Computed values

At the DFT (PBEsol) level, As_Ge in Ti3C2Ge in P63/mmc (1/8 substitution) shows a substitution energy of -0.15 eV.
According to PBE+D3(BJ), As_Se (next to 3 Sb) in BiSbSe2Br2 in P21/m (1/8 substitution) has a substitution energy of 1.46 eV.
At the PBE+D3(BJ) level, Nb_Mo in ordered W0.5Mo0.5S2 in P-6m2 (biaxial ε_∥ = +2% on (0001), doping level 1/4) shows a substitution energy of -0.68 eV.
According to MACE-MPA-0 (machine-learned potential), Ge substituting for Al (site 3 of 5) in GaAl5N6 in P3m1 (1 in 20) has a substitution energy of 3.07 eV.
At the DFT (PBE) level, Pb_Al in Nb6AlSiC4 in P-6m2 (1/4 substitution) shows a substitution energy of 1.34 eV.
According to r2SCAN meta-GGA, Fe_Ir in IrSi in P213 (1/16 substitution) (remark: doubtful) has a substitution energy of 1.27 eV.
According to PET-OMat-S+D3(BJ) (machine-learned potential), Bi substituting for Mo in 2H-MoSe2 in P63/mmc (1 in 8) has a substitution energy of 4.73 eV.
According to PET-OMAD-S (machine-learned potential), W_Sc (site 2 of 2) in Sc6CdIn in P-6m2 (1/18 substitution) has a substitution energy of 1.19 eV.
At the DFT-LDA level, Pb_Al (site 1 of 2) in InGaAl2P4 in R3m (1/8 substitution) (remark: doubtful: it includes the strain energy of another functional's geometry) shows a substitution energy of 2.48 eV.
According to vdW-DF-C09, As_S in ordered MgS0.25Se0.75 in Pm (1/4 substitution) (remark: doubtful: it includes the strain energy of another functional's geometry) has a substitution energy of 3.68 eV.
According to DFT (PBE), Pb_Li in LiOH in P4/nmm (biaxial ε_∥ = -1% on (001), doping level 1/8) (remark: doubtful: it includes the strain energy of another functional's geometry) has a substitution energy of 6.66 eV.
At the DFT (PBEsol) level, Bi_Ti in natisite-type Li2TiSiO5 (1/4 substitution) (remark: doubtful) shows a substitution energy of 7.75 eV.